LiSbTe2 (R-3m) | PET-OMAD-S (machine-learned potential) (remark: without LO-TO splitting) | highest-frequency Γ mode without LO–TO splitting 240 cm-1
tetragonal CaFe2P2 (I4/mmm, No. 139) | DFT-PBEsol | near-Fermi-level density of states (DOS, window half-width ≈ 0.2 eV) 0.410 states/eV per atom | unscreened plasma energy averaged over polarisation directions 3.597 eV | ħω_p,ab 3.275 eV | Drude ħω_p (c-axis component) 4.166 eV | orientationally averaged ρλ figure of merit 16.52 10⁻¹⁶ Ω m² | in-plane ρλ product 19.41 10⁻¹⁶ Ω m²
S3SeSnTa, free-standing 2D crystal, +1% in-plane biaxial strain | DFT-PBEsol | near-Fermi-level density of states (DOS, window half-width ≈ 0.2 eV) 0.387 states/eV per atom | ΔE vs. the undeformed cell 1.651 meV atom⁻¹ | mean in-plane stress (σ_xx + σ_yy)/2 (negative in compression) 0.690 N/m
trigonal ordered Nb0.5Ta0.5Al5 (P312, No. 149) | DFT-PBEsol | E_form -0.18 eV/atom
Ga4Al2N3As3 (P3m1), -3% biaxial strain in the (0001) plane | MS2 | calculated band gap 0.00 eV
trigonal ordered Mg0.5Zn0.5O (P3m1, No. 156), uniaxial [0001] strain of -1% | SevenNet-l3i5 (machine-learned potential) | minimum optical phonon frequency ω_min at the Γ point (imaginary modes negative) 130.9 cm-1
orthorhombic Sn (Imma, No. 74), (001) plane strained biaxially by -1.5% | PET-OMAD-S (machine-learned potential) (remark: doubtful) | ΔE vs. the undeformed cell 4.683 meV atom⁻¹ | direction-averaged in-plane stress σ_ip (positive for tension) -1.871 GPa
Nb6AlBi (Pm-3) | DFT (LDA) | average volume per atom 17.7 Å3/atom